Simulation summary

r2SCAN predicts that Y2HfO5 (yttrium hafnium oxide) [Cmcm] has a lattice thermal conductivity along a at 300 K by the Boltzmann equation in r2SCAN of 11.31 W/(m K), a lattice thermal conductivity along b at 300 K by the Boltzmann equation in r2SCAN of 7.32 W/(m K), a lattice thermal conductivity along c at 300 K by the Boltzmann equation in r2SCAN of 11.71 W/(m K), a free path beyond which half of the heat is carried at 300 K by the Boltzmann equation in r2SCAN of 54.4 nm, a mean lattice thermal conductivity with one isotope of each element at 300 K by the Boltzmann equation in r2SCAN of 10.13 W/(m K) and a share of the heat-carrying phonons' scattering that is by four-phonon collisions at 300 K by the Boltzmann equation in r2SCAN of 5.7 %.
r2SCAN gives Bi4 Ge3 S6 Se6 [R3c] a bulk modulus of 29 GPa.
Boltzmann equation in r2SCAN, with Sb's mass set to 50 predicts that wurtzite-derived Mg2SbN3 (temperature: 300, mass of: Sb, mass: 50.0) has a share of the lattice thermal conductivity that is tunnelling between modes at 300 K by the Boltzmann equation in r2SCAN, with one element's mass changed of 0.51 %, a share of the heat-carrying phonons' scattering that is by four-phonon collisions at 300 K by the Boltzmann equation in r2SCAN, with one element's mass changed of 2.8 %, a free path beyond which half of the heat is carried at 300 K by the Boltzmann equation in r2SCAN, with one element's mass changed of 158.0 nm, a lattice thermal conductivity along a at 300 K by the Boltzmann equation in r2SCAN, with one element's mass changed of 48.77 W/(m K), a lattice thermal conductivity along b at 300 K by the Boltzmann equation in r2SCAN, with one element's mass changed of 53.81 W/(m K) and a lattice thermal conductivity along c at 300 K by the Boltzmann equation in r2SCAN, with one element's mass changed of 64.61 W/(m K).
r2SCAN gives Y3RuSe2 (yttrium ruthenium selenide) [Immm] a density of 6.04 g/cm³, an energy above competing phases of 92 meV/atom, a cohesive energy of 5.35 eV/atom and a states at Fermi level of 0.56 per eV per atom.